Crystal & System & Method & Remark & Result \\
\hline
a-InGaZnO$_{4}$ & In atom (bonded to 5 O; to 6 O without the defect; 2.36 Å from the defect) at an O vacancy holding one H (charge +1; as H on metal; the missing O was bonded to 3 In and 1 Zn; nearest metals In at 2.1 Å, In at 2.3 Å, In at 2.4 Å, Zn at 2.4 Å and Zn at 3.0 Å) & r²SCAN & not checked against measurements; a learned potential made the glass; without the cell's charged background, about 0.2 eV higher per unit of positive charge; with the core hole its sign may differ & initial-state contribution to the In 1s binding energy shift from the average over In atoms in the defect-free film 0.42 eV; change in the atom's initial-state In 1s binding energy on introducing the defect 0.51 eV \\
Al on Mo's site in free-standing monolayer 2H-MoSe2 & - & HSE & a charge is only barely stable; such values missed their lab check & E(-/2-) - E$_{VBM}$ 1.91 eV; E$_{CBM}$ - E(-/2-) 0.07 eV; absolute (-1/-2) transition level (vacuum level = 0) -3.82 eV \\
substitutional Ge on the Al site at the 180° domain wall lying in the (11$\bar{2}$0) plane of wurtzite AlN & the armchair inversion boundary, charge +1, one defect per 107 Å² of wall, wall moving held flat & PBEsol on r2SCAN+rVV10 geometries & not checked against measurements; uncorrected for its images' field, which can attract the wall & E$_{a}$ for the wall step through the defect, easier direction 2.079 eV; activation energy for the domain wall to step through the defect (harder direction) 2.079 eV; ΔE$_{barrier}$ for the DW to pass the defect, overall, easier direction 2.151 eV; overall migration barrier of the domain wall past the defect in the harder direction 2.152 eV \\
gaseous Ir(CH3O)Cl2 & - & ωB97M-V//ωB97X-D3(BJ) & a ground state's spin is unsure & multiplicity of the electronic ground state 1 \\